First-principles data

the transition state of the gas-phase ligand exchange MoO2Cl2 + BBr3 → MoO2BrCl + BBr2Cl, singlet path, step 2 of 2 / ωB97X-D3(BJ) / Mo-Cl distance (bond that the reaction breaks): 2.75 Å / Mo-Cl Mayer bond order (bond that the reaction breaks): 0.38 / B-Br distance (bond that the reaction breaks): 2.34 Å / B-Br Mayer bond order (bond that the reaction breaks): 0.52 / Mo-Br distance (bond that the reaction forms): 2.50 Å / Mo-Br Mayer bond order (bond that the reaction forms): 0.80